crystal  symmetry  theory  result
Rb₂SrCaBr₆  P2₁/c  HSE06  calculated smallest direct band-gap energy E_g,dir 5.89 eV; calculated band gap including spin-orbit coupling 5.71 eV; calculated smallest direct gap including spin–orbit coupling (SOC) 5.71 eV
CsMgPO₄  Pnma  HSE06  calculated smallest direct band-gap energy E_g,dir 6.29 eV; calculated band gap including spin-orbit coupling 6.30 eV
Co(OH)₂  C2/m  r2SCAN+U+rVV10  calculated smallest direct band-gap energy E_g,dir 3.20 eV
Sr₈Ga₁₆S₃₁  P1  HSE06  calculated smallest direct band-gap energy E_g,dir 2.80 eV; calculated band gap including spin-orbit coupling 2.80 eV